1. GaSb (F4̄3m), under [221] uniaxial tensile stress: DFT (PBEsol) (remark: not checked against measurements) engineering tensile strain at the peak stress 17.5 %
2. ZnS (F4̄3m), under [111] uniaxial tensile stress: r2SCAN meta-GGA (remark: not checked against measurements) engineering tensile strain at the peak stress 13.8 %
3. In₂O₃ (Ia3̄), bixbyite structure, uniaxial tension along [111], other stresses relaxed: RPBE (remark: not checked against measurements; earlier instabilities weren't tested) engineering tensile strain at the peak stress 11.1 %
4. ZrN (Fm3̄m), under [210] uniaxial tensile stress: DFT (PBEsol) (remark: not checked against measurements) engineering tensile strain at the peak stress 16.2 %
5. NbSi₂ (P6₂22), C40 structure, uniaxial tension along [21̄1̄0], all other stress components relaxed: DFT (PBEsol) (remark: not checked against measurements) engineering tensile strain at the peak stress 20 %
6. ScAl₃ (Pm3̄m), L1_2 phase, under uniaxial tensile stress along [211]: RPBE (remark: not checked against measurements; in r2SCAN an instability sets in before the peak) engineering tensile strain at the peak stress 22.5 %
7. CdS (P63mc), wurtzite structure, in tension along [10-10], other stresses relaxed: r2SCAN meta-GGA (remark: not checked against measurements; the crystal gives way abruptly) engineering tensile strain at the peak stress 20.3 %